Computed values

KCaSiO3(OH) [P21] by r2SCAN meta-GGA -> electron effective mass along the b axis 0.50 m_0, electron effective mass at 11° from the normal to the bc plane 0.51 m_0, m_e* at 11° from c 0.57 m_0